First-principles data

Calculations on Sr19In2Sn19O40 in C2 with HSE06+D3 yield a calculated band gap of 1.00 eV.
Calculations on La2Pt5B2 in P4/mmm with DFT (r2SCAN) yield a cell volume per atom of 17.2 Å³ per atom.